Computed values

[DFT-r2SCAN] Rb2PtAs2 [Cmcm]: optical dielectric constant = 7.40
[DFT-r2SCAN] alpha-Na2S2: optical dielectric constant = 3.48, minimum optical vibrational frequency = 76 1/cm, frequency of the highest optical mode at the Γ point (LO–TO splitting included) = 478 1/cm, in-phase vibration frequency of Na and its periodic replicas = 166 1/cm
[DFT-r2SCAN] AlF6KNa2 [No. 225]: optical dielectric constant = 1.80
[DFT-r2SCAN] BeN2Zr [No. 156]: optical dielectric constant = 7.36, minimum optical vibrational frequency = 214 1/cm, frequency of the highest optical mode at the Γ point (LO–TO splitting included) = 1036 1/cm, highest principal index of refraction = 2.85, maximum principal-axis Born charge Z* for Zr = 6.09 e